[Sb(C3H2O4)(OH)2(H2O)]⁻ in aqueous solution, seesaw, singlet, ligand bound by 1 carboxyl O; ligand, in any protonation state: malonate by ωB97M-V/SMD//B3LYP-D4 with no outer waters -> IAO-derived charge on the antimony atom 1.62 e, intrinsic atomic orbital charge on the malonate ligand -1.54 e, mean IAO partial charge on the OH ligands -0.54 e, q_IAO(H2O ligand) 0.00 e, charge of the most positive hydrogen atom in the intrinsic atomic orbital basis 0.409 e
SbOCl2(OH)3²⁻ (aq), S = 0 state in an octahedral environment by ωB97M-V/SMD//B3LYP-D4 with no outer waters -> IAO-derived charge on the antimony atom 2.13 e, ⟨q_IAO⟩ of the Cl ligands -0.61 e, mean IAO partial charge on the OH ligands -0.57 e, IAO partial charge on the oxo oxygen -1.20 e, charge of the most positive hydrogen atom in the intrinsic atomic orbital basis 0.390 e
[Sb(C2H4NO2)(OH)3]⁻ in aqueous solution, seesaw, singlet, ligand bound by 1 amine N; ligand, in any protonation state: glycinate by ωB97M-V/SMD//B3LYP-D4 with no outer waters -> IAO-derived charge on the antimony atom 1.54 e, intrinsic atomic orbital charge on the glycinate ligand -0.75 e, mean IAO partial charge on the OH ligands -0.60 e, charge of the most positive hydrogen atom in the intrinsic atomic orbital basis 0.384 e